First-principles data

Compound  Symmetry  Case  experiment  Method  Calculated Eg [eV]
Co6MoTi  P-6m2, No. 187  +1.2% biaxial strain in the (0001) plane  -  DFT (r2SCAN)  0.00
CdZnCl4  -  sheet  -  HSE06@PBE  5.34
Sn3TiS7Se  P3m1, No. 156  -  -  rev-vdW-DF2  0.19
In2PAs  C2, No. 5  -  -  DFT (PBE)  0.00
Sn2Ni3Ag3  P4mm, No. 99  -  -  AM05  0.00
Co5Ge2Si3  C2/m, No. 12  +1.5% biaxial strain in the (001) plane, other dimensions held  -  DFT (PBEsol)  0.00
Bi4SnTe7  P-3m1, No. 164  +3.6% biaxial strain in the (0001) plane  -  GLLB-SC  0.48
InGaSe2  -  sheet, +1.5% biaxial strain in its plane  -  hybrid DFT (HSE06)  1.91
WHfN2  P-3m1, No. 164  -  -  rev-vdW-DF2  0.00
W2GaCuO8  P2, No. 3  +1.5% shear strain between [001] and [010]  -  hybrid DFT (HSE06)  1.37
Al3GaAs4  Cm, No. 8  +3% shear strain between [001] and [010]  unstrained Ga0.25Al0.75As (alloy, F-43m): band gap = 2.0 eV (300 K, indirect, Schottky barrier photoresponse)  DFT (PBE)  1.01
NbGaO2Se2  -  nanosheet  -  DFT (r2SCAN)  1.31